DFT results

Formula, System, Functional, Remark, gas-phase electronic contribution to ΔG‡ at 25 °C [kJ mol⁻¹], Implicit solvation contribution to the free energy barrier at 25 °C [kJ mol⁻¹], Zero-point correction to the Gibbs free energy barrier at 25 °C [kJ mol⁻¹], Thermal enthalpy contribution to the Gibbs free energy of activation at 25 °C [kJ mol⁻¹], −TΔS‡ at 25 °C [kJ mol⁻¹]
water-induced In–N bond scission in aqueous In(OH)2(H2O)-NH2 (a molecular model of InN), "hydrolysis in pure water, 3 additional explicit water molecules", ωB97M-V/SMD//B3LYP-D4, "this method missed its lab check; the metal has fewer neighbors than in many solids, so may react far more easily than its film; the metal may hold too few waters; ωB97M-V's barriers on metals are below measured ones", 12.6, 41.3, -8.9, 0.9, -4.3
"Si-N bond breaking by HF (aqueous, SiO_xN_y cluster model Si(OSiH3)(NH2)2-NHSiH3)", "3 extra explicit H2O, [etchant] = 1 M, associative pathway", ωB97M-V/SMD//B3LYP-D4, "this method missed its lab check; probably overstates the barrier, as another protonated group would leave first; ωB97M-V's Si-N barriers are far below those from measured etch rates", 102.6, -23.6, -7.7, 0.2, -3.0
aqueous cleavage of the Si-Cl bond of Si(SiH3)3-Cl (a cluster model of silicon after a halogen's etch) by water (helped by F⁻), "3 extra explicit H2O, [etchant] = 1 M, direct route, no adduct", ωB97M-V/SMD//B3LYP-D4, "this method missed its lab check; rough, as its top isn't a saddle", 90.5, -21.5, -5.6, -0.3, 0.1
NH3-assisted hydrolysis of the Si-Cl bond of Si(SiH3)3-Cl (cluster model of halogen-etched Si) in water, "3 extra explicit H2O, [etchant] = 1 M, associative pathway", ωB97M-V/SMD//B3LYP-D4, "this method missed its lab check; rough, as its top isn't a saddle", -39.9, 9.5, 6.3, 1.1, 52.4